Simulation summary

| Compound | Symmetry | System | Method | Remark | Pressure coefficient of ε(+2/+1) − E_V [meV/GPa] | Pressure derivative of the (+2/+1) level depth below the conduction-band minimum [meV/GPa] |
|---|---|---|---|---|---|---|
| rhombohedral LaAlO3 | R-3c | N on O's site next to a vacancy of La, in its lowest form at each charge | DD-r2SCAN | rough, as the host's stress is far from linear; its two charges lie on unlike sites or axes; not checked against measurements | -22 | 13 |